Relaxed structures from a DFT study of Ga on As's site near the interface of Al2O3 on In0.5Ga0.5As(110)

They can include metastable forms and reference structures, such as a clean host or a free molecule. Learned potentials proposed many of the starting structures, and made any amorphous part.

A periodic cell (Al60As53Ga31H4In24O90), relaxed in r2SCAN:
262
Lattice="11.849 0 0 0 12.4576 0 0.4713 -0.3127 30.4117" pbc="T T T"
As 1.635 4.149 0.112
As 1.598 8.258 0.172
As 7.335 8.275 0.16
As 1.613 0.011 0.291
As 7.795 4.159 0.423
Ga 3.07 6.222 0.47
Ga 9.044 1.913 0.645
Ga 8.872 6.47 0.654
Ga 8.915 10.035 0.713
Ga 2.747 2.126 0.842
Ga 2.706 10.324 0.798
As 7.701 12.293 0.768
H 8.505 12.301 2.053
In 0.2 4.16 2.328
In 0.252 8.247 2.433
In 6.029 8.241 2.448
In 6.09 4.2 2.489
As 10.412 6.228 2.549
In 0.143 12.389 2.478
As 10.463 2.061 2.619
As 4.432 2.151 2.603
As 4.403 6.196 2.567
As 4.375 10.288 2.587
As 10.423 10.27 2.621
In 5.815 -0.029 2.661
As 1.703 -0.021 4.605
As 7.579 -0.019 4.626
Ga 8.972 2.059 4.638
As 7.634 4.147 4.614
As 1.663 4.157 4.552
Ga 9.007 6.226 4.627
As 1.711 8.255 4.62
As 7.604 8.279 4.565
Ga 8.969 10.35 4.634
Ga 3.034 2.095 4.673
Ga 3.098 6.192 4.652
Ga 3.042 10.343 4.677
In 11.92 4.146 6.643
In 6.011 0 6.723
In 11.942 -0.003 6.68
As 4.413 2.08 6.73
As 10.329 2.063 6.71
In 6.037 4.144 6.717
As 4.427 6.207 6.726
As 10.332 6.221 6.712
In 6.034 8.276 6.679
In 11.932 8.291 6.682
As 4.436 10.359 6.705
As 10.341 10.377 6.679
As 1.646 4.166 8.745
Ga 3.04 10.365 8.747
Ga 8.987 10.383 8.75
As 1.687 0 8.761
As 7.617 0 8.774
Ga 3.012 2.107 8.786
Ga 8.978 2.076 8.807
As 7.614 4.154 8.821
Ga 3.027 6.23 8.768
Ga 8.993 6.222 8.812
As 1.657 8.303 8.783
As 7.631 8.294 8.764
In 5.925 0.048 10.775
As 4.371 6.243 10.84
In 6.015 8.271 10.834
As 4.43 10.353 10.774
As 10.317 10.384 10.813
In 11.947 -0.011 10.853
As 4.385 2.135 10.851
As 10.356 2.078 10.877
In 11.962 4.143 10.881
In 6.016 4.186 10.92
As 10.361 6.221 10.898
In 11.941 8.322 10.908
As 7.527 0.096 12.796
Ga 3.09 10.324 12.836
Ga 8.855 10.447 12.807
As 1.8 -0.02 12.87
As 1.753 4.149 12.949
Ga 3.016 6.275 12.91
As 7.596 8.281 12.917
Ga 3.129 2.065 12.995
Ga 8.982 2.083 12.957
As 7.621 4.174 13.025
Ga 8.999 6.247 12.987
As 1.571 8.358 13.08
In 11.932 -0.121 14.806
As 4.56 10.358 14.821
As 10.546 2.108 14.931
Ga 9.904 10.773 14.907
In 12.049 4.221 15.037
As 4.375 6.161 14.974
In 6.016 8.194 15.017
In 6.237 -0.074 15.064
In 6.022 4.065 15.128
As 10.44 6.302 15.055
As 4.483 1.978 15.153
In 11.696 8.699 15.231
Ga 2.631 6.506 16.681
As 8.359 12.005 16.681
Ga 3.114 10.433 16.756
As 1.615 -0.04 16.93
Ga 9.069 9.629 16.909
Ga 2.824 2.054 17.024
As 7.962 3.588 17.014
Ga 9.047 5.796 17.029
As 7.484 7.745 17.236
As 1.501 8.59 17.219
Ga 9.811 1.692 17.282
As 1.53 4.307 17.315
H 4.154 10.623 17.948
O 3.596 6.628 18.333
O 10.385 9.824 18.342
H 7.281 3.768 18.367
O 10.959 2.768 18.464
O 3.425 1.432 18.914
O 9.988 5.458 18.876
O 10.453 0.445 19.002
O 4.994 4.036 19.136
Al 11.402 4.404 19.126
Al 10.974 11.279 19.164
Al 2.13 0.117 19.282
Al 3.795 5.253 19.387
Al 3.872 7.815 19.599
Al 7.045 8.376 19.629
O 5.173 8.995 19.558
O 8.048 9.817 19.676
O 0.777 11.148 19.723
Al 9.752 9.037 19.798
O 8.777 7.605 19.922
Al 11.202 1.768 19.975
Al 4.04 2.658 20.005
O 6.29 11.584 19.974
O 2.789 4.052 20.242
O 3.199 11.242 20.223
O 1.129 1.311 20.292
Al 9.015 5.965 20.267
Al 4.876 10.608 20.254
O 5.956 2.263 20.408
Al 6.257 3.98 20.389
O 0.711 5.65 20.434
O 2.313 8.317 20.396
O 7.359 5.345 20.548
O 4.529 6.456 20.529
Al 1.882 10.068 20.516
O 11.297 8.485 20.714
Al 6.326 0.644 20.773
O 10.95 3.548 20.756
O 10.071 10.702 20.76
Al 8.113 11.15 20.751
Al 0.807 7.347 20.927
O 8.065 0.482 21.087
O 6.689 7.904 21.395
Al 1.679 4.568 21.514
Al 5.942 6.274 21.616
O 10.683 1.125 21.681
O 3.566 2.118 21.692
Al 1.879 1.742 21.816
O 5.452 4.452 21.921
O 9.842 5.88 21.886
Al 11.196 9.924 21.984
O 4.995 10.175 22.047
O 5.25 0.373 22.075
Al 9.026 1.358 22.227
O 1.198 9.948 22.15
Al 10.226 4.151 22.261
O 7.758 10.449 22.379
O 1.151 3.156 22.54
Al 6.444 9.226 22.531
O 8.758 3.09 22.609
O 2.635 5.4 22.733
O 0.58 7.034 22.732
O 1.433 0.458 22.979
Al 4.832 1.936 23.013
Al 10.637 7.117 23.007
Al 11.486 0.382 23.067
O 5.207 6.549 23.188
O 10.425 8.847 23.183
Al 4.759 11.56 23.222
O 11.037 11.207 23.302
Al 4.334 4.986 23.351
O 8.938 0.395 23.71
O 11.143 4.344 23.744
Al 1.973 9.628 23.712
O 2.896 8.142 23.825
O 6.456 1.919 23.893
Al 1.971 6.58 23.933
Al 7.957 11.342 23.944
Al 7.599 3.255 24.109
O 4.284 3.379 24.067
O 3.231 10.841 24.136
O 4.099 0.688 24.162
O 6.12 8.718 24.168
O 6.257 11.637 24.18
Al 0.476 2.958 24.328
O 11.186 1.521 24.373
Al 4.528 7.616 24.407
Al 2.358 0.537 24.507
O 6.936 4.718 24.641
O 10.135 6.68 24.63
Al 10.718 9.999 24.599
O 3.599 5.994 24.924
O 0.703 9.648 24.908
O 2.073 2.207 24.979
O 8.86 10.227 24.951
Al 9.504 1.236 25.233
Al 5.989 0.602 25.288
O 8.826 2.879 25.347
Al 11.241 5.303 25.282
O 0.912 6.367 25.406
Al 3.7 2.768 25.607
O 12.1 3.808 25.887
Al 6.557 8.492 25.886
O 7.721 0.423 25.961
Al 3.342 10.992 25.974
O 2.066 -0.239 26.051
O 7.527 6.992 26.053
O 4.827 8.15 26.127
Al 9.278 7.007 26.159
O 5.024 1.775 26.345
Al 6.859 5.288 26.269
O 4.949 11.456 26.306
O 10.775 10.297 26.365
Al 3.785 5.585 26.657
O 2.995 3.964 26.764
O 10.194 5.619 26.77
O 2.53 9.68 26.823
Al 0.66 9.925 26.766
Al 8.986 10.075 26.782
O 10.09 1.384 26.882
O 7.138 9.798 26.919
Al 8.992 3.028 27.15
O 5.383 5.403 27.069
Al 1.186 6.8 27.151
Al 1.326 3.648 27.299
O 9.453 8.348 27.285
O 2.905 6.939 27.444
O 7.743 4.293 27.468
Al 3.745 8.54 27.523
O 12.15 8.259 27.581
Al 7.931 0.32 27.729
Al 5.768 10.716 27.697
Al 1.769 0.285 27.845
O 0.951 1.94 27.829
O 0.736 5.262 27.963
O 0.502 11.425 27.96
O 9.081 11.442 27.975
Al 4.973 1.194 28.095
O 3.411 0.523 28.245
Al 11.091 1.825 28.246
O 6.293 -0.141 28.305
O 8.036 1.976 28.264
O 10.409 3.477 28.317
Al 10.85 5.186 28.364
O 4.742 9.568 28.48
Al 10.668 8.235 28.624
Al 6.95 3.315 28.842
Al 10.727 11.458 28.789
O 5.429 2.565 29.027
O 10.502 6.589 29.355
O 10.696 0.682 29.505
O 10.581 9.793 29.491
H 4.616 5.921 29.737

A periodic cell (Al60As53Ga31H4In24O90, charge +1, net moment 1 μB), relaxed in r2SCAN:
262
Lattice="11.849 0 0 0 12.4576 0 0.4713 -0.3127 30.4117" pbc="T T T"
As 1.655 4.151 0.115
As 1.617 8.254 0.17
As 7.341 8.272 0.168
As 1.634 0.009 0.287
As 7.805 4.155 0.422
Ga 3.089 6.22 0.471
Ga 9.055 1.91 0.641
Ga 8.879 6.467 0.655
Ga 8.921 10.033 0.717
Ga 2.77 2.125 0.835
Ga 2.728 10.321 0.787
As 7.712 12.29 0.773
H 8.52 12.302 2.055
In 0.215 4.155 2.324
In 0.267 8.242 2.424
In 6.109 4.195 2.486
As 10.43 6.223 2.547
In 6.043 8.236 2.454
In 0.161 12.385 2.466
As 4.452 2.147 2.605
As 10.48 2.056 2.615
As 4.422 6.19 2.572
As 4.393 10.284 2.587
As 10.441 10.266 2.619
In 5.832 12.424 2.662
As 1.723 -0.027 4.597
As 7.602 -0.025 4.627
Ga 8.996 2.053 4.633
As 7.658 4.139 4.61
As 1.683 4.15 4.552
Ga 3.115 6.185 4.649
Ga 9.031 6.216 4.622
As 1.732 8.248 4.612
As 7.629 8.271 4.57
Ga 8.988 10.343 4.627
Ga 3.054 2.089 4.667
Ga 3.059 10.337 4.669
In 0.106 4.137 6.646
In 0.116 -0.007 6.664
In 6.029 -0.008 6.714
As 4.438 2.074 6.727
As 10.355 2.058 6.713
In 6.062 4.135 6.703
As 4.452 6.197 6.726
As 10.36 6.209 6.713
In 0.107 8.279 6.667
In 6.052 8.268 6.671
As 4.458 10.351 6.701
As 10.37 10.368 6.672
As 1.72 -0.009 8.743
Ga 3.067 10.353 8.738
Ga 9 10.369 8.72
As 7.645 -0.009 8.768
Ga 3.053 2.09 8.783
Ga 9.001 2.072 8.799
As 7.633 4.145 8.815
As 1.688 4.155 8.756
Ga 3.065 6.227 8.768
Ga 9.016 6.208 8.8
As 1.686 8.291 8.77
As 7.654 8.282 8.765
In 5.973 0.014 10.772
In 11.977 0.002 10.818
In 6.057 8.281 10.839
As 4.449 10.342 10.782
As 10.373 10.375 10.774
As 4.429 2.109 10.864
As 10.371 2.074 10.881
In 11.983 4.135 10.871
In 6.034 4.177 10.904
As 4.408 6.247 10.853
As 10.373 6.207 10.895
In 11.976 8.288 10.885
Ga 8.892 10.46 12.706
As 1.827 -0.036 12.835
As 7.563 0.088 12.84
Ga 3.098 10.294 12.834
As 1.771 4.131 12.941
Ga 3.039 6.255 12.912
Ga 3.155 2.056 12.994
Ga 8.996 2.104 12.954
As 7.614 4.171 13.024
Ga 9.017 6.224 12.98
As 7.652 8.301 12.96
As 1.575 8.332 13.071
In 11.942 -0.017 14.733
As 4.536 10.327 14.835
Ga 9.922 10.796 14.94
As 10.514 2.14 14.964
In 0.235 4.212 15.038
As 4.389 6.147 14.98
In 6.02 8.186 15.036
In 6.201 -0.107 15.081
In 6.032 4.045 15.142
As 10.418 6.244 15.059
As 4.48 1.964 15.162
In 11.646 8.616 15.177
Ga 2.628 6.497 16.672
Ga 3.037 10.389 16.737
As 8.346 11.994 16.665
As 1.576 -0.054 16.906
Ga 9.013 9.639 16.949
Ga 2.803 2.053 17.024
As 7.961 3.561 17.04
Ga 9.044 5.773 17.061
As 1.426 8.553 17.183
Ga 9.839 1.691 17.334
As 1.535 4.304 17.318
As 7.476 7.725 17.251
H 4.048 10.552 17.947
O 3.571 6.65 18.334
O 10.368 9.844 18.334
H 7.251 3.751 18.374
O 10.984 2.791 18.481
O 3.397 1.439 18.891
O 9.98 5.467 18.886
O 10.444 0.472 18.988
O 4.978 4.049 19.128
Al 11.407 4.43 19.159
Al 10.959 11.297 19.166
Al 2.11 0.119 19.278
Al 3.783 5.268 19.384
Al 3.867 7.831 19.603
Al 7.037 8.388 19.643
O 5.167 9.013 19.562
O 8.043 9.83 19.671
O 0.77 11.158 19.706
Al 9.748 9.048 19.8
O 8.77 7.617 19.925
Al 11.2 1.789 19.996
Al 4.022 2.665 19.993
O 6.278 11.592 19.974
O 2.775 4.063 20.234
O 3.189 11.253 20.219
O 1.12 1.314 20.293
Al 9.001 5.976 20.278
Al 4.868 10.619 20.281
O 5.938 2.267 20.389
Al 6.239 3.987 20.388
O 0.694 5.652 20.424
O 2.297 8.333 20.376
O 7.344 5.353 20.543
O 4.524 6.468 20.523
Al 1.87 10.082 20.52
O 11.293 8.502 20.703
Al 6.315 0.654 20.775
O 10.937 3.558 20.771
O 10.066 10.717 20.755
Al 8.098 11.158 20.758
Al 0.795 7.355 20.923
O 8.055 0.491 21.084
O 6.68 7.913 21.4
Al 1.672 4.572 21.518
Al 5.931 6.28 21.619
O 10.67 1.126 21.679
O 3.556 2.12 21.679
Al 1.871 1.744 21.821
O 5.439 4.459 21.918
O 9.829 5.889 21.892
Al 11.186 9.931 21.988
O 5.237 0.376 22.074
O 1.189 9.957 22.15
O 4.984 10.179 22.06
Al 9.013 1.365 22.231
Al 10.209 4.159 22.275
O 7.749 10.454 22.382
O 1.144 3.16 22.539
Al 6.436 9.231 22.544
O 8.744 3.096 22.613
O 2.626 5.41 22.728
O 0.57 7.038 22.723
O 1.42 0.46 22.98
Al 4.818 1.94 23.013
Al 10.628 7.12 23.017
Al 11.473 0.387 23.072
O 5.195 6.558 23.187
O 10.415 8.851 23.179
Al 4.747 11.568 23.233
O 11.025 11.211 23.304
Al 4.325 4.993 23.356
O 8.931 0.399 23.71
O 11.137 4.353 23.747
Al 1.963 9.634 23.717
O 2.886 8.148 23.823
O 6.444 1.922 23.891
Al 1.963 6.586 23.935
Al 7.948 11.348 23.952
Al 7.585 3.26 24.115
O 4.268 3.382 24.062
O 3.218 10.847 24.14
O 4.084 0.693 24.159
O 6.112 8.721 24.177
O 6.248 11.644 24.182
Al 0.467 2.963 24.333
O 11.173 1.53 24.371
Al 4.519 7.622 24.412
Al 2.344 0.538 24.51
O 6.916 4.722 24.643
O 10.127 6.686 24.637
Al 10.707 10.002 24.604
O 3.59 5.998 24.924
O 0.69 9.649 24.908
O 2.062 2.21 24.978
O 8.851 10.229 24.954
Al 9.492 1.241 25.236
Al 5.986 0.609 25.29
O 8.814 2.885 25.35
Al 11.234 5.308 25.289
O 0.904 6.372 25.406
Al 3.69 2.771 25.606
O 12.091 3.812 25.89
Al 6.547 8.494 25.896
O 7.717 0.426 25.96
Al 3.332 10.998 25.98
O 2.053 -0.236 26.053
O 7.518 6.994 26.058
O 4.816 8.154 26.133
Al 9.268 7.011 26.166
O 5.019 1.78 26.344
Al 6.848 5.291 26.274
O 4.94 11.458 26.306
O 10.766 10.3 26.369
Al 3.775 5.589 26.66
O 2.987 3.967 26.763
O 10.186 5.623 26.776
O 2.519 9.683 26.826
Al 0.65 9.929 26.77
Al 8.976 10.078 26.788
O 10.081 1.388 26.884
O 7.129 9.801 26.924
O 5.373 5.408 27.073
Al 8.983 3.034 27.154
Al 1.178 6.803 27.155
Al 1.319 3.652 27.3
O 9.443 8.351 27.292
O 2.897 6.942 27.447
O 7.734 4.297 27.473
Al 3.734 8.544 27.529
O 12.142 8.262 27.585
Al 7.924 0.323 27.731
Al 5.758 10.721 27.7
Al 1.76 0.29 27.846
O 0.944 1.946 27.833
O 0.73 5.264 27.966
O 0.493 11.43 27.964
O 9.074 11.445 27.98
Al 4.967 1.199 28.095
O 3.403 0.531 28.239
Al 11.084 1.83 28.246
O 6.285 -0.136 28.305
O 8.027 1.979 28.265
O 10.401 3.481 28.32
Al 10.845 5.188 28.367
O 4.73 9.575 28.487
Al 10.661 8.238 28.627
Al 6.943 3.318 28.846
Al 10.72 11.462 28.792
O 5.421 2.567 29.035
O 10.501 6.592 29.361
O 10.692 0.688 29.509
O 10.578 9.796 29.495
H 4.643 5.919 29.746

A periodic cell (Al60As53Ga31H4In24O90, charge +2), relaxed in r2SCAN:
262
Lattice="11.849 0 0 0 12.4576 0 0.4713 -0.3127 30.4117" pbc="T T T"
As 1.643 4.119 0.115
As 1.615 8.226 0.163
As 7.341 8.274 0.162
As 1.618 12.428 0.3
As 7.816 4.165 0.43
Ga 3.079 6.184 0.465
Ga 9.059 1.922 0.642
Ga 8.883 6.479 0.663
Ga 8.913 10.047 0.719
Ga 2.718 10.29 0.806
As 7.712 12.296 0.775
Ga 2.741 2.087 0.851
H 8.516 12.311 2.059
In 0.2 4.113 2.323
In 0.259 8.207 2.41
In 6.036 8.192 2.443
In 6.1 4.147 2.476
In 0.143 12.339 2.48
As 10.47 2.015 2.631
As 4.439 2.098 2.609
As 4.417 6.142 2.561
As 10.425 6.188 2.552
As 4.385 10.236 2.603
As 10.426 10.223 2.635
In 5.823 12.376 2.659
As 1.673 4.076 4.548
Ga 8.979 1.975 4.641
As 7.644 4.06 4.606
Ga 3.106 6.109 4.633
Ga 9.015 6.141 4.618
As 1.729 8.176 4.591
As 7.614 8.195 4.567
Ga 8.971 10.268 4.643
As 1.707 12.356 4.613
As 7.585 12.355 4.636
Ga 3.039 2.011 4.67
Ga 3.047 10.267 4.683
In 11.937 4.026 6.632
In 11.938 8.181 6.623
As 4.415 1.963 6.74
As 10.341 1.95 6.723
In 6.041 4.023 6.689
As 4.437 6.088 6.712
As 10.349 6.105 6.707
In 6.03 8.168 6.657
As 4.438 10.253 6.726
As 10.35 10.263 6.7
In 6.012 12.346 6.718
In 11.948 12.341 6.678
Ga 3.027 6.068 8.73
As 1.688 8.159 8.711
Ga 3.036 1.935 8.798
Ga 8.992 1.939 8.806
As 1.659 3.998 8.753
As 7.622 4.008 8.8
Ga 8.987 6.079 8.775
As 7.633 8.158 8.752
Ga 3.045 10.241 8.763
Ga 8.984 10.241 8.755
As 1.671 12.311 8.789
As 7.638 12.322 8.773
As 4.389 6.063 10.795
In 5.979 8.123 10.769
In 11.923 8.139 10.755
As 4.447 10.231 10.816
In 6.036 12.318 10.816
As 4.425 1.929 10.884
As 10.338 1.905 10.922
In 6.013 3.997 10.867
In 11.942 3.976 10.854
As 10.336 6.049 10.873
As 10.316 10.206 10.856
In 11.946 12.287 10.888
As 1.661 8.185 12.849
Ga 8.858 10.002 12.837
As 1.728 4.001 12.929
Ga 8.924 5.982 12.908
Ga 3.063 6.068 12.852
As 7.49 7.996 12.914
Ga 3.108 10.213 12.87
As 1.794 12.301 12.919
As 7.602 12.267 12.941
Ga 3.121 1.934 12.985
Ga 8.978 1.897 13.008
As 7.556 3.939 13.018
In 11.736 8.321 14.765
Ga 9.807 10.859 14.922
In 11.991 12.226 14.911
As 10.577 2.001 14.984
In 12.06 4.14 15.039
As 4.33 6.029 14.973
As 10.3 6.13 14.967
In 5.971 8.044 15.049
As 4.423 10.142 14.996
In 6.047 12.212 15.081
As 4.458 1.892 15.152
In 6.019 3.961 15.159
Ga 2.531 6.388 16.63
As 8.299 12.101 16.56
Ga 2.747 10.007 16.782
Ga 2.854 1.996 17.04
As 1.015 8.307 17.049
As 1.692 12.278 17.006
As 7.979 3.608 17.067
Ga 9.066 5.833 17.098
As 1.518 4.223 17.316
As 7.436 7.738 17.286
Ga 9.904 1.806 17.363
Ga 8.49 9.958 17.501
O 3.494 6.721 18.248
H 3.49 9.52 18.183
O 10.322 9.973 18.276
H 7.297 3.743 18.421
O 10.985 2.892 18.521
O 3.435 1.515 18.92
O 9.998 5.571 18.903
O 10.47 0.561 18.961
O 5.002 4.156 19.105
Al 11.007 11.387 19.126
Al 11.427 4.529 19.206
Al 2.158 0.194 19.335
Al 3.823 5.406 19.365
Al 3.877 8.037 19.381
O 8.058 9.946 19.528
O 5.279 9.15 19.572
Al 7.047 8.452 19.681
Al 9.867 9.111 19.779
O 0.78 11.218 19.767
Al 11.219 1.875 20.017
Al 4.044 2.785 19.994
O 8.81 7.751 19.963
O 6.324 11.684 19.98
O 2.815 4.189 20.22
O 3.245 11.31 20.191
O 1.144 1.395 20.302
Al 9.017 6.089 20.299
O 2.309 8.408 20.303
O 5.961 2.376 20.411
Al 6.262 4.1 20.368
O 0.704 5.721 20.409
O 4.581 6.672 20.384
Al 4.929 10.706 20.357
O 7.363 5.469 20.516
Al 1.918 10.142 20.529
O 11.371 8.594 20.664
O 10.071 10.766 20.725
Al 8.131 11.242 20.733
Al 6.343 0.755 20.785
O 10.952 3.64 20.796
Al 0.85 7.427 20.908
O 8.086 0.577 21.077
O 6.731 8.008 21.423
Al 1.704 4.658 21.515
Al 5.896 6.41 21.572
O 10.689 1.192 21.671
O 3.575 2.217 21.672
Al 1.895 1.832 21.835
O 5.418 4.604 21.86
O 9.852 5.977 21.899
Al 11.237 10.014 21.972
O 5.235 0.436 22.052
O 5.009 10.245 22.099
Al 9.035 1.45 22.235
O 1.243 10.016 22.156
Al 10.22 4.246 22.293
O 7.776 10.523 22.343
O 1.166 3.251 22.535
O 8.76 3.178 22.617
Al 6.467 9.304 22.578
O 2.655 5.499 22.72
O 0.603 7.109 22.707
O 1.443 0.537 22.976
Al 4.834 2.009 23.008
Al 10.666 7.193 23.028
Al 11.495 0.464 23.071
O 5.183 6.672 23.148
O 10.453 8.925 23.145
O 11.056 11.283 23.282
Al 4.763 11.647 23.252
Al 4.356 5.083 23.351
O 8.961 0.469 23.702
Al 1.993 9.706 23.733
O 11.158 4.435 23.757
O 2.909 8.222 23.843
O 6.466 1.987 23.869
Al 1.991 6.66 23.939
Al 7.982 11.419 23.934
O 4.299 3.461 24.042
O 4.103 0.764 24.148
Al 7.595 3.33 24.122
O 6.15 8.786 24.199
O 3.24 10.924 24.151
O 6.283 11.718 24.163
Al 0.489 3.042 24.338
O 11.192 1.609 24.364
Al 4.542 7.698 24.421
Al 2.364 0.611 24.512
O 6.905 4.788 24.64
O 10.164 6.773 24.648
Al 10.73 10.068 24.587
O 3.63 6.064 24.921
O 0.707 9.718 24.904
O 8.874 10.292 24.932
O 2.09 2.287 24.962
Al 9.508 1.311 25.238
Al 6.01 0.666 25.298
O 8.827 2.955 25.349
Al 11.264 5.382 25.301
O 0.935 6.442 25.409
Al 3.717 2.853 25.594
O 12.118 3.882 25.896
Al 6.573 8.55 25.918
O 7.744 0.491 25.953
Al 3.354 11.076 25.995
O 2.074 -0.16 26.054
O 7.545 7.052 26.063
O 4.839 8.221 26.14
Al 9.294 7.078 26.177
O 5.032 1.845 26.333
Al 6.866 5.355 26.279
O 4.973 11.535 26.291
O 10.782 10.365 26.352
Al 3.8 5.657 26.664
O 3.009 4.036 26.758
O 10.213 5.688 26.779
O 2.537 9.755 26.824
Al 0.662 9.992 26.768
Al 9.002 10.145 26.779
O 10.105 1.459 26.881
O 7.156 9.871 26.923
O 5.396 5.48 27.083
Al 9.007 3.102 27.156
Al 1.201 6.87 27.165
Al 1.345 3.713 27.31
O 9.464 8.421 27.297
O 2.92 7.012 27.444
O 7.756 4.362 27.473
Al 3.752 8.615 27.528
O 12.158 8.328 27.585
Al 7.948 0.387 27.728
Al 5.783 10.791 27.696
Al 1.774 0.349 27.847
O 0.962 2.001 27.829
O 0.757 5.328 27.973
O 0.501 11.492 27.959
O 9.098 11.509 27.976
Al 4.978 1.263 28.091
O 3.42 0.575 28.249
O 6.305 -0.066 28.295
Al 11.102 1.891 28.251
O 8.048 2.042 28.257
O 10.423 3.544 28.324
Al 10.871 5.25 28.373
O 4.749 9.649 28.478
Al 10.679 8.294 28.636
Al 6.96 3.375 28.842
Al 10.735 11.517 28.806
O 5.434 2.635 29.016
O 10.517 6.647 29.367
O 10.702 0.747 29.513
O 10.589 9.849 29.506
H 4.625 5.881 29.734
